DFT results

tetragonal YScIr2 in P4/mmm
functional: r2SCAN meta-GGA
volume: 18.2 Å³ per atom

hexagonal MoAl5 in P6322
functional: r2SCAN meta-GGA
Mo 4d projected DOS at the Fermi level (states/eV per Mo atom): 0.44
Al 3p projected DOS at the Fermi level (states/eV per Al atom): 0.074

Li5Ni3N3 in P-62m
functional: r2SCAN meta-GGA
real relative permittivity (n² − k²) at 633 nm: -1.1
dielectric loss factor ε″ at 633 nm wavelength: 4.6

monoclinic Ag3CoPd3O8 in C2/m
functional: r2SCAN+U
saturation magnetic polarisation Js: 0.075 T
spin polarisation P(EF): 9 %

Fe3Co4Pt in P4/mmm
functional: r2SCAN meta-GGA
Fe 3d projected DOS at the Fermi level (states/eV per Fe atom): 0.31
Co 3d projected DOS at the Fermi level (states/eV per Co atom): 0.50
Pt 5d projected DOS at the Fermi level (states/eV per Pt atom): 0.60

Nb2V3Ir in P63/mmc
functional: r2SCAN meta-GGA
elastic shear modulus: 92.0 GPa
tensile modulus: 243 GPa
Poisson's ratio σ: 0.32
ρ: 9.67 g cm⁻³
bulk modulus of elasticity: 228 GPa
universal elastic anisotropy index: 0.04

monoclinic Ba8Ge2Si in C2/m
functional: r2SCAN meta-GGA
elastic stiffness constant C44: 11.7 GPa
elastic stiffness constant C55: 7.6 GPa
elastic stiffness constant C66: 13.4 GPa
elastic stiffness constant C15: -3.3 GPa
elastic stiffness constant C25: -3.1 GPa
elastic stiffness constant C35: -1.3 GPa

monoclinic Ba2La2Co4O11 in P2/m
functional: r2SCAN+U
remark: metallic, and in good metals electrons carry most of the heat
Pugh's ductility index (B/G): 1.90
longitudinal wave speed cL: 5.99 km s⁻¹
speed of sound (transverse waves): 3.33 km s⁻¹
Debye sound velocity vD: 3.71 km s⁻¹
Debye temp.: 472 K
minimum lattice thermal conductivity κ_min: 1.3 W m-1 K-1

monoclinic Na3BN2 in P21/c
functional: r2SCAN meta-GGA
elastic stiffness constant C44: 28.1 GPa
elastic stiffness constant C55: 22.9 GPa
elastic stiffness constant C66: 37.0 GPa
elastic stiffness constant C15: 9.2 GPa
elastic stiffness constant C25: 3.3 GPa
elastic stiffness constant C35: -7.9 GPa

monoclinic Na2TlRuCl8 in P2/m
functional: r2SCAN+rVV10
computed direct band gap: 0.65 eV
computed band gap including spin-orbit coupling: 0.61 eV

trigonal Sr9Bi3N2 in P-3m1
functional: r2SCAN+rVV10
elastic shear modulus: 25.4 GPa
tensile modulus: 61.9 GPa
Poisson's ratio σ: 0.22
ρ: 5.48 g cm⁻³
bulk modulus of elasticity: 36.4 GPa
universal elastic anisotropy index: 0.34

orthorhombic IrCuGaAl in Cmme
functional: r2SCAN meta-GGA
N(EF): 0.087 per eV per atom